Calculated properties

When MgAg2Zn (P4/mmm) is calculated with r2SCAN (remark: doubtful), the average Fermi velocity is 12.96 10⁵ m/s.
When tungsten monocarbide (No. 194) is calculated with SCAN (remark: doubtful), the average Fermi velocity is 3.734 10⁵ m/s.
When PdNiIn2 (P3m1) is calculated with rSCAN (remark: doubtful), the average Fermi velocity is 3.920 10⁵ m/s.
When VAu (P4/mmm) (-1.5% uniaxial strain along [001]) is calculated with r2SCAN, the average Fermi velocity is 3.409 10⁵ m/s and the strain energy Es is 0.709 meV per atom.
We ran SCAN on SiPd2 (I4/mmm) (remark: doubtful) and found that its average Fermi velocity is 8.277 10⁵ m/s.
When awaruite (FeNi3) is calculated with PBEsol (remark: doubtful), the average Fermi velocity is 2.884 10⁵ m/s.
We ran HSE06 on hexagonal close-packed titanium (shear strain of +2.25% between the [0001] and [11-20] directions) and found that its average Fermi velocity is 4.714 10⁵ m/s.
We ran r2SCAN on AlPt2Ca (No. 123) (remark: doubtful) and found that its average Fermi velocity is 4.815 10⁵ m/s.